Simulation summary

O* on the Mo(110)-supported W monolayer by r²SCAN (our DFT code) -> O adsorption energy at 1/4 ML coverage -4.29 eV, Δφ(θ = 1/4 ML) 0.01 eV, perpendicular O–substrate stretch at θ = 1/4 ML 518 cm⁻¹
oxygen on a monolayer of Re on Pt(111) by r²SCAN (VASP, four layers) -> O adsorption energy at 1/4 ML coverage -3.67 eV, incremental adsorption energy of O from 1/4 to 1/2 ML coverage -3.48 eV, O adsorption energy (θ = 1/2 → 1 ML) -3.15 eV, Δφ(θ = 1/4 ML) -0.19 eV, perpendicular O–substrate stretch at θ = 1/4 ML 507 cm⁻¹
oxygen on a monolayer of Ir on Os(0001) at -5% strain by PET-MAD (a learned potential) -> O adsorption energy at 1/4 ML coverage -2.21 eV, incremental adsorption energy of O from 1/4 to 1/2 ML coverage -1.90 eV, O adsorption energy (θ = 1/2 → 1 ML) -0.438 eV, perpendicular O–substrate stretch at θ = 1/4 ML 525 cm⁻¹
oxygen on a monolayer of W on Os on Pd(111) at -1% strain by r²SCAN (VASP) -> O adsorption energy at 1/4 ML coverage -4.28 eV, incremental adsorption energy of O from 1/4 to 1/2 ML coverage -4.35 eV, O adsorption energy (θ = 1/2 → 1 ML) -3.50 eV
O* on the Re(0001)-supported Ru monolayer by HSE06 (our DFT code) -> O adsorption energy at 1/4 ML coverage -2.97 eV, incremental adsorption energy of O from 1/4 to 1/2 ML coverage -2.12 eV, O adsorption energy (θ = 1/2 → 1 ML) -1.64 eV, Δφ(θ = 1/4 ML) 0.56 eV
oxygen on a monolayer of Al on Pt on Ag(111) by PET-MAD (a learned potential) -> O adsorption energy at 1/4 ML coverage -5.49 eV, incremental adsorption energy of O from 1/4 to 1/2 ML coverage -6.14 eV, O adsorption energy (θ = 1/2 → 1 ML) -6.87 eV, perpendicular O–substrate stretch at θ = 1/4 ML 441 cm⁻¹
atomic oxygen on the Ir monolayer supported on Pt/Pd(111) by the mean of r²SCAN and BEEF-vdW -> O adsorption energy at 1/4 ML coverage -2.16 eV, incremental adsorption energy of O from 1/4 to 1/2 ML coverage -1.66 eV, O adsorption energy (θ = 1/2 → 1 ML) -0.799 eV, Δφ(θ = 1/4 ML) 0.12 eV, surface–subsurface layer swap energy with adsorbed O 0.25 eV per atom
chemisorbed oxygen on Ag(111) with -4.5% lattice strain by the mean of r²SCAN and BEEF-vdW -> O adsorption energy at 1/4 ML coverage -0.148 eV, Δφ(θ = 1/4 ML) 1.72 eV, surface–subsurface layer swap energy with adsorbed O 0.00 eV per atom
O/W(110) by HSE06 (our DFT code) -> O adsorption energy at 1/4 ML coverage -4.23 eV, incremental adsorption energy of O from 1/4 to 1/2 ML coverage -4.13 eV, O adsorption energy (θ = 1/2 → 1 ML) -3.60 eV, Δφ(θ = 1/4 ML) -0.035 eV
oxygen on Rh(111) at +1% strain by r²SCAN (VASP, four layers) -> O adsorption energy at 1/4 ML coverage -2.13 eV, incremental adsorption energy of O from 1/4 to 1/2 ML coverage -1.76 eV, O adsorption energy (θ = 1/2 → 1 ML) -0.95 eV, Δφ(θ = 1/4 ML) 0.51 eV, perpendicular O–substrate stretch at θ = 1/4 ML 473 cm⁻¹
chemisorbed oxygen on Ni(111) with +4% lattice strain by r²SCAN (our DFT code) -> O adsorption energy at 1/4 ML coverage -2.59 eV, Δφ(θ = 1/4 ML) 0.81 eV
oxygen on Pt(111) at +7% strain by the mean of r²SCAN and BEEF-vdW -> O adsorption energy at 1/4 ML coverage -1.58 eV, incremental adsorption energy of O from 1/4 to 1/2 ML coverage -1.23 eV, O adsorption energy (θ = 1/2 → 1 ML) -0.301 eV, Δφ(θ = 1/4 ML) 0.17 eV, surface–subsurface layer swap energy with adsorbed O 0.00 eV per atom
oxygen on a monolayer of Cd on Ir(111) at +9% strain by r²SCAN (VASP) -> O adsorption energy at 1/4 ML coverage -1.09 eV, incremental adsorption energy of O from 1/4 to 1/2 ML coverage -0.6 eV, O adsorption energy (θ = 1/2 → 1 ML) 1.10 eV, Δφ(θ = 1/4 ML) 0.99 eV, perpendicular O–substrate stretch at θ = 1/4 ML 416 cm⁻¹
chemisorbed O on 1 ML Al/Pd(111) strained by +5% by PET-MAD (a learned potential) -> O adsorption energy at 1/4 ML coverage -5.28 eV, incremental adsorption energy of O from 1/4 to 1/2 ML coverage -5.90 eV, O adsorption energy (θ = 1/2 → 1 ML) -6.66 eV, perpendicular O–substrate stretch at θ = 1/4 ML 425 cm⁻¹
O on Al–Re–Al(111) by PET-MAD (a learned potential) -> O adsorption energy at 1/4 ML coverage -5.62 eV, incremental adsorption energy of O from 1/4 to 1/2 ML coverage -5.43 eV, O adsorption energy (θ = 1/2 → 1 ML) -6.46 eV, perpendicular O–substrate stretch at θ = 1/4 ML 383 cm⁻¹
oxygen on Al(111) at +0.8% strain by r²SCAN (VASP) -> O adsorption energy at 1/4 ML coverage -4.46 eV, incremental adsorption energy of O from 1/4 to 1/2 ML coverage -5.02 eV, O adsorption energy (θ = 1/2 → 1 ML) -5.39 eV, Δφ(θ = 1/4 ML) 0.24 eV, perpendicular O–substrate stretch at θ = 1/4 ML 399 cm⁻¹
-3.5%-strained Ru/Cu/Ag(111) surface (one Ru layer) with adsorbed oxygen by the mean of r²SCAN and BEEF-vdW -> O adsorption energy at 1/4 ML coverage -3.52 eV, incremental adsorption energy of O from 1/4 to 1/2 ML coverage -3.23 eV, O adsorption energy (θ = 1/2 → 1 ML) -2.31 eV, Δφ(θ = 1/4 ML) 0.034 eV, perpendicular O–substrate stretch at θ = 1/4 ML 461 cm⁻¹, surface–subsurface layer swap energy with adsorbed O 0.65 eV per atom
O* on the Re(0001)-supported Mo monolayer by PET-MAD (a learned potential) -> O adsorption energy at 1/4 ML coverage -5.78 eV, incremental adsorption energy of O from 1/4 to 1/2 ML coverage -5.04 eV, O adsorption energy (θ = 1/2 → 1 ML) -4.56 eV, perpendicular O–substrate stretch at θ = 1/4 ML 542 cm⁻¹
+5.2%-strained Ir/Pd/Cu(111) surface (one Ir layer) with adsorbed oxygen by the mean of r²SCAN and BEEF-vdW -> O adsorption energy at 1/4 ML coverage -2.06 eV, incremental adsorption energy of O from 1/4 to 1/2 ML coverage -1.42 eV, O adsorption energy (θ = 1/2 → 1 ML) 0.0138 eV, Δφ(θ = 1/4 ML) 0.26 eV, perpendicular O–substrate stretch at θ = 1/4 ML 535 cm⁻¹, surface–subsurface layer swap energy with adsorbed O 0.27 eV per atom
oxygen on Pd(111) by HSE06 (our DFT code) -> O adsorption energy at 1/4 ML coverage -1.15 eV, incremental adsorption energy of O from 1/4 to 1/2 ML coverage -0.562 eV, O adsorption energy (θ = 1/2 → 1 ML) 1.06 eV, Δφ(θ = 1/4 ML) 0.62 eV
O* on the Re(0001)-supported W monolayer by HSE06 (VASP) -> O adsorption energy at 1/4 ML coverage -4.09 eV
chemisorbed O on 1 ML V/Pt(111) strained by -3% by r²SCAN (our DFT code, free layers: 2, layers: 4, spin orbit: False) -> O adsorption energy at 1/4 ML coverage -5.83 eV, Δφ(θ = 1/4 ML) -0.23 eV
oxygen on Hf(0001) at +3% strain by r²SCAN (our DFT code, free layers: 2, layers: 6, vacuum ang: 20) -> O adsorption energy at 1/4 ML coverage -6.58 eV, incremental adsorption energy of O from 1/4 to 1/2 ML coverage -6.33 eV, perpendicular O–substrate stretch at θ = 1/4 ML 442 cm⁻¹
O* on the Ir(111)-supported Be monolayer by PET-MAD (a learned potential) -> O adsorption energy at 1/4 ML coverage -6.35 eV, incremental adsorption energy of O from 1/4 to 1/2 ML coverage -6.00 eV, O adsorption energy (θ = 1/2 → 1 ML) -6.11 eV, perpendicular O–substrate stretch at θ = 1/4 ML 501 cm⁻¹
atomic oxygen on the Rh monolayer supported on Os/Ru(0001) by PET-MAD (a learned potential) -> O adsorption energy at 1/4 ML coverage -2.69 eV, incremental adsorption energy of O from 1/4 to 1/2 ML coverage -2.20 eV, O adsorption energy (θ = 1/2 → 1 ML) -1.10 eV, perpendicular O–substrate stretch at θ = 1/4 ML 477 cm⁻¹
chemisorbed oxygen on Cu(111) with +1% lattice strain by the mean of r²SCAN and BEEF-vdW -> O adsorption energy at 1/4 ML coverage -1.60 eV, incremental adsorption energy of O from 1/4 to 1/2 ML coverage -0.31 eV, O adsorption energy (θ = 1/2 → 1 ML) 1.11 eV, surface–subsurface layer swap energy with adsorbed O 0.00 eV per atom
-4.9%-strained Re/Ru/Pd(111) surface (one Re layer) with adsorbed oxygen by r²SCAN (our DFT code) -> O adsorption energy at 1/4 ML coverage -3.30 eV, incremental adsorption energy of O from 1/4 to 1/2 ML coverage -3.32 eV, O adsorption energy (θ = 1/2 → 1 ML) -3.03 eV, perpendicular O–substrate stretch at θ = 1/4 ML 570 cm⁻¹
O* on the Ni(111)-supported Fe monolayer by the mean of r²SCAN and BEEF-vdW -> O adsorption energy at 1/4 ML coverage -3.15 eV, incremental adsorption energy of O from 1/4 to 1/2 ML coverage -2.03 eV, O adsorption energy (θ = 1/2 → 1 ML) -1.20 eV, perpendicular O–substrate stretch at θ = 1/4 ML 532 cm⁻¹, surface–subsurface layer swap energy with adsorbed O 0.25 eV per atom
O/Pt/Pt/Pd(111) at +2.2% strain by HSE06 (VASP) -> O adsorption energy at 1/4 ML coverage -1.26 eV, Δφ(θ = 1/4 ML) 0.20 eV
chemisorbed oxygen on Co(0001) with +7% lattice strain by the mean of r²SCAN and BEEF-vdW -> O adsorption energy at 1/4 ML coverage -2.91 eV, incremental adsorption energy of O from 1/4 to 1/2 ML coverage -2.18 eV, O adsorption energy (θ = 1/2 → 1 ML) -1.35 eV, Δφ(θ = 1/4 ML) 0.60 eV, perpendicular O–substrate stretch at θ = 1/4 ML 430 cm⁻¹, surface–subsurface layer swap energy with adsorbed O 0.00 eV per atom
oxygen on a monolayer of Rh on Pt(111) by HSE06 (our DFT code) -> O adsorption energy at 1/4 ML coverage -2.55 eV, incremental adsorption energy of O from 1/4 to 1/2 ML coverage -2.11 eV, O adsorption energy (θ = 1/2 → 1 ML) -1.74 eV, Δφ(θ = 1/4 ML) 0.24 eV
atomic oxygen on the Al monolayer supported on Ag/Pt(111) by PET-MAD (a learned potential) -> O adsorption energy at 1/4 ML coverage -5.36 eV, incremental adsorption energy of O from 1/4 to 1/2 ML coverage -5.75 eV, O adsorption energy (θ = 1/2 → 1 ML) -6.41 eV, perpendicular O–substrate stretch at θ = 1/4 ML 420 cm⁻¹